First-principles data

| compound | symmetry | theory | maximum zone-centre vibrational frequency of the computational cell [cm⁻¹] | energy relative to the composition-weighted average of Rb4SeTe and K4SeTe in their R-3m forms [meV/atom] |
|---|---|---|---|---|
| K3RbSeTe | R3m, #160 | DFT (r2SCAN) | 125.5 | 0.646 |